HSE06 run on tetragonal ordered Mg0.5Hg0.25Zn0.25Se [I-42m], (110) face, Se-terminated, with 2 Mg beneath, from the bulk band edges finished: ionization potential (IP) = 6.3 eV
r²SCAN run on tetragonal Ti2Ni2GaSb [I-42d], (001) face, Ti-terminated, with GaSb beneath, from the bulk band edges finished: ionization potential (IP) = 4.5 eV
HSE06 run on trigonal Sr5Bi2Te2S6 [P-3m1], (0001) face, Te-terminated, with Bi beneath, from the bulk band edges finished: ionization potential (IP) = 5.6 eV
r²SCAN run on wolframite-type ScNbO4 [P2/c], (010) surface, ending in 2 O over Sc, from the bulk band edges finished: ionization potential (IP) = 7.3 eV
r²SCAN run on orthorhombic Cu2ZnSiS4 [Pmn2_1], (010) face, Cu2S2-terminated, with SiS beneath, from the bulk band edges finished: ionization potential (IP) = 5.1 eV
HSE06 run on rhombohedral Mg3Ga2S6 [R3], (11-20) face, MgS2-terminated, with 2 Mg beneath, from the bulk band edges finished: ionization potential (IP) = 6.6 eV
r²SCAN run on tetragonal BaDy2PdO5 [P4/mbm], (001) face, terminated by a half-occupied layer of O, with Dy2O beneath, from the bulk band edges (remark: 4f levels left out) finished: ionization potential (IP) = 6.2 eV
HSE06 run on triclinic AgCoPO4 [P-1], (011) face, terminated by 2 O, with AgCoP beneath, from the bulk band edges finished: ionization potential (IP) = 7.5 eV
r²SCAN run on orthorhombic Mg6Sn2Ge [Immm], (001) face, terminated by a half-occupied layer of Mg2Ge, with Mg2Sn beneath, from the bulk band edges finished: ionization potential (IP) = 3.6 eV
r²SCAN run on tetragonal BaMn2As2 [I4/mmm], (101) face, As-terminated, with Mn beneath, from the bulk band edges finished: ionization potential (IP) = 4.5 eV
r²SCAN run on monoclinic RuPSe [P2_1/c], (100) face, Se-terminated, with Ru beneath, from the bulk band edges finished: ionization potential (IP) = 5.1 eV
HSE06 run on orthorhombic OsBr4 [Pbca], (011) face, terminated by Br (out of OsBr3), with Br (out of OsBr3), OsBr2 (out of OsBr3), Br, OsBr2 (out of OsBr3) and Br beneath, from the bulk band edges finished: ionization potential (IP) = 6.5 eV
r2SCAN+U run on tetragonal Y2MnO4(AsO4) [I-4m2], (100) face, terminated by 2 O, with Y2MnO4As beneath, from the bulk band edges finished: ionization potential (IP) = 7.1 eV
HSE06 run on triclinic CuAlCOCl4 [P-1], (001) face, terminated by 2 Cl, with CuAlCO beneath, from the bulk band edges finished: ionization potential (IP) = 7.8 eV
HSE06 run on monoclinic BaZr2F10 [C2/c], (11-2) face, terminated by F (out of 3 F), with 2 F, 2 F (out of 3 F) and F beneath, from the bulk band edges finished: ionization potential (IP) = 11.4 eV
r2SCAN+rVV10 run on triclinic C10H8CdClN3O2 [P-1], (100) face, terminated by a half-occupied layer of H, with H beneath, from the bulk band edges finished: ionization potential (IP) = 5.5 eV
HSE06 run on orthorhombic AgScSnS4 [Imma], (110) face, terminated by a half-occupied layer of Ag, with 2 S beneath, from the bulk band edges finished: ionization potential (IP) = 6.2 eV
r2SCAN+rVV10 run on Ag2MgSnSe4 [I-4], (001) surface, ending in half a plane of AgMg over 2 Se, from the bulk band edges finished: ionization potential (IP) = 6.2 eV
HSE06 run on monoclinic Cu2NiSiO5 [C2/m], (11-1) face, Cu-terminated, with Cu and O beneath, from the bulk band edges finished: ionization potential (IP) = 6.9 eV
HSE06 run on monoclinic CuZn2IrO6 [P2_1/c], (001) face, Zn-terminated, with O beneath, from the bulk band edges finished: ionization potential (IP) = 6.0 eV
HSE06 run on triclinic Rb2Ni(H2P2O7)2·2H2O [P-1], (010) face, terminated by a half-occupied layer of O, with H and O beneath, from the bulk band edges finished: ionization potential (IP) = 8.4 eV
HSE06 run on ThGeO4 [I41/a], (101) surface, ending in O over Ge, from the bulk band edges finished: ionization potential (IP) = 8.5 eV
HSE06 run on Zr2Pt2GaBi [I-42d], (001) surface, ending in half a plane of Pt over Zr2GaBi, from the bulk band edges finished: ionization potential (IP) = 4.7 eV
r²SCAN run on Ca2MgAl2Si3O12 [P-1], (100) surface, ending in 2 O over MgAlO2, from the bulk band edges finished: ionization potential (IP) = 7.8 eV